At the MACE-MPA-0 (machine-learned potential) level, TiTe₄ (space group #124) shows a lowest zone-center optical phonon frequency (negative if imaginary) of 56.48 1/cm.